free-standing Hf₀.₅Zr₀.₅O₂ slab (parent phase: polar orthorhombic Pca21, orientation: (110), cation layers: 8), 1 HCl adsorbed for every 37 Å² of each face, alternately stacked Hf and Zr planes, polar direction parallel to c | r²SCAN+rVV10 (remark: not checked against measurements; sensitive to the arrangement of H) | absolute value of the vacuum-level discontinuity across the film 0.00 eV | change in ionization potential relative to the bare film (from the bulk VBM, averaged over both surfaces) 1.96 eV
free-standing (011) slab of monoclinic (P21/c) HfO₂ with 8 cation layers, 37 Å² surface cell, 1 HCl added to each of the top and bottom faces | r²SCAN+rVV10 (remark: not checked against measurements; sensitive to the arrangement of H) | absolute value of the vacuum-level discontinuity across the film 0.00 eV | change in ionization potential relative to the bare film (from the bulk VBM, averaged over both surfaces) 1.62 eV